DFT results

tetragonal CuNi12VZn2 in I4/mmm / DFT (r2SCAN) / net magnetic moment μ: 0.3 Bohr magnetons per atom
orthorhombic Ag9Au17Te in Imm2 / DFT (r2SCAN) / ΔE_f: 0.0 eV atom⁻¹
SrPd2Bi2 in P4/nmm, (102) surface / DFT (r2SCAN) / γ_surf: 0.7 J m⁻²
ZrOsB in P-62m / DFT (r2SCAN) / volumetric mass density: 12.07 g/cc / cohesive energy per atom: 7.37 eV atom⁻¹ / DOS at E_F: 0.26 per eV per atom